Simulation summary

## LaRh2P2 [P4/nmm], (100) surface, 6.2 Å film
HISS results
remark: doubtful: it includes the strain energy of another functional's geometry
surface formation energy: 1.23 J/m^2

## (110)-oriented rock-salt GaTe surface, 4.1 Å thick
DFT (PBEsol) results
surface formation energy: 0.32 J/m^2

## (110)-oriented ZrAu2Al surface [Fm-3m, no. 225], 9.3 Å thick
DFT (PBEsol) results
surface formation energy: 1.44 J/m^2

## TiTa2Mo3 [P4/mmm], (110) surface, 6.7 Å film
PET-OMat-S (machine-learned potential) results
surface formation energy: 2.39 J/m^2

## (110)-oriented WIr2Al surface [P4/mmm, no. 123], 8.0 Å thick
r2SCAN+SOC results
remark: doubtful: it includes the strain energy of another functional's geometry
surface formation energy: 3.03 J/m^2

## (100)-oriented Ag5Cu3 surface [I4mm, no. 107], 3.9 Å thick
r2SCAN+SOC results
remark: doubtful: it includes the strain energy of another functional's geometry
surface formation energy: 1.17 J/m^2

## AlSnO3 [P-31m], (11-20) surface, 5.0 Å film
r2SCAN meta-GGA results
surface formation energy: 1.05 J/m^2

## (110)-oriented Fe2Ir5Ni2 surface [C2/m, no. 12], 10.6 Å thick
r2SCAN meta-GGA results
remark: not the ground state
surface formation energy: 2.87 J/m^2

## (001)-oriented TaV5W6 surface [Immm, no. 71], 19.6 Å thick
r2SCAN meta-GGA results
surface formation energy: 3.19 J/m^2

## (110)-oriented ScRu2Bi surface [Fm-3m, no. 225], 9.1 Å thick
HSE06 hybrid DFT results
remark: doubtful: it includes the strain energy of another functional's geometry
surface formation energy: 1.75 J/m^2

## (101)-oriented CaLa4Au5 surface [P4/mmm, no. 123], 10.8 Å thick
PET-OMAD-S (machine-learned potential) results
surface formation energy: 1.00 J/m^2

## GaAl2P3 [P31m], (10-10) surface, 17.3 Å film
r2SCAN meta-GGA results
surface formation energy: 0.87 J/m^2

## CaLa2Cu2O6 [I4/mmm], (101) surface, 7.4 Å film
r2SCAN meta-GGA results
surface formation energy: 1.09 J/m^2

## Sc5PdNi4 [P4/mmm], (110) surface, 8.9 Å film
r2SCAN+rVV10 results
remark: doubtful: it includes the strain energy of another functional's geometry
surface formation energy: 1.56 J/m^2

## (001)-oriented NiZnAs surface [P4/nmm, no. 129], 11.0 Å thick
DFT (PBEsol) results
surface formation energy: 1.02 J/m^2

## Y5Pd4In [P4/mmm], (110) surface, 7.4 Å film
DFT (PBEsol) results
surface formation energy: 1.15 J/m^2

## (010)-oriented Ta3Nb2C5 surface [Immm, no. 71], 8.9 Å thick
DFT-LDA results
remark: doubtful: it includes the strain energy of another functional's geometry
surface formation energy: 2.04 J/m^2

## Pt2Ag [P21/m], (001) surface, 8.3 Å film
HSE06 hybrid DFT results
remark: doubtful: it includes the strain energy of another functional's geometry
surface formation energy: 1.37 J/m^2

## (100)-oriented V4N3 surface [I4/mmm, no. 139], 10.1 Å thick
r2SCAN meta-GGA results
surface formation energy: 1.43 J/m^2

## (100)-oriented TaRhCoZn surface [I-4m2, no. 119], 8.0 Å thick
HSE06 hybrid DFT results
remark: doubtful: it includes the strain energy of another functional's geometry
surface formation energy: 2.66 J/m^2

## Ta12Cr [R-3m], (10-11) surface, 4.6 Å film
PET-MAD-S 1.6 (machine-learned potential) results
surface formation energy: 2.59 J/m^2

## PtCoGe [P3m1], (11-20) surface, 8.1 Å film
SevenNet-l3i5 (machine-learned potential) results
surface formation energy: 1.10 J/m^2

## In2SnBr2I2 [C2/m], (110) surface, 12.4 Å film
DFT (PBEsol) results
surface formation energy: 0.14 J/m^2

## NbW2Mo4 [I4mm], (100) surface, 6.3 Å film
HSE06 hybrid DFT results
remark: doubtful: it includes the strain energy of another functional's geometry
surface formation energy: 3.82 J/m^2

## (10-10)-oriented La3Pd2CuIn3 surface [P-62m, no. 189], 19.7 Å thick
r2SCAN meta-GGA results
surface formation energy: 1.14 J/m^2

## (11-20)-oriented Ta3TiC2Sn2 surface [P3m1, no. 156], 8.0 Å thick
HSE06 hybrid DFT results
remark: doubtful: it includes the strain energy of another functional's geometry
surface formation energy: 2.13 J/m^2

## (10-10)-oriented YIrBi surface [P-62m, no. 189], 13.1 Å thick
HSE06 hybrid DFT results
remark: doubtful: it includes the strain energy of another functional's geometry
surface formation energy: 1.06 J/m^2

## (010)-oriented LaCuO3 surface [Ama2, no. 40], 12.7 Å thick
vdW-DF3-opt1 results
remark: doubtful: it includes the strain energy of another functional's geometry
surface formation energy: 1.16 J/m^2

## (11-20)-oriented GaAlAsSb surface [R3m, no. 160], 8.4 Å thick
DFT-LDA results
remark: doubtful: it includes the strain energy of another functional's geometry
surface formation energy: 0.69 J/m^2

## Ti3Sb [Pm-3m], (111) surface, 4.7 Å film
DFT-LDA results
remark: doubtful: it includes the strain energy of another functional's geometry
surface formation energy: 1.56 J/m^2

## (110)-oriented NiAlGe surface [F-43m, no. 216], 5.9 Å thick
r2SCAN meta-GGA results
surface formation energy: 1.52 J/m^2

## TlCdSbBr6 [P312], (11-20) surface, 7.1 Å film
rev-vdW-DF2 results
remark: doubtful: it includes the strain energy of another functional's geometry
surface formation energy: 0.17 J/m^2